Calculated properties

HgCu₂SiS₂Se₂ in C2 | r²SCAN | lattice constant a 11.89 Å | lattice constant b 5.608 Å | lattice constant c 5.615 Å
ordered Ga₀.₆Al₀.₄P in C2, Si-on-P substitution (site 3 of 3), 1 in 15 | PET-MAD-S 1.6 (machine-learned potential) | substitution energy 1.95 eV
reznitskyite (VMgCaO₄F) | PBEsol | calculated widest gap near the Fermi level 3.827 eV | calculated gap between filled and empty levels 3.827 eV
CuAg₈ in C2/m, (001) facet, 10.7 Å film | r²SCAN | mean distance to the nearest neighbour 2.758 Å | distance between the film's outermost nuclei 9.319 Å | shortest distance between two atoms 2.725 Å
Al₃FeTi₃Si₂ in P31m, As-on-Si substitution, 1 in 6 | HSE12s | density of states within about 0.4 eV of the Fermi level 0.451 states/eV per atom
AlSc₄YN₆ in Cm, neutral missing Sc atom (site 4 of 4), 24-atom cell, from the pure elements | SevenNet-0 (machine-learned potential) | defect formation energy 8.83 eV
Ti₃WZrC₅ in R3m, neutral antisite W on the Zr sublattice, 40-atom cell, from the pure elements | HSE06 (remark: doubtful: it includes the strain energy of another functional's geometry) | defect formation energy 1.68 eV
CaMgGa2 in Fm-3m, Zn substituting for Mg, 1 in 8 | SOGGA | calculated gap between filled and empty levels 0.000 eV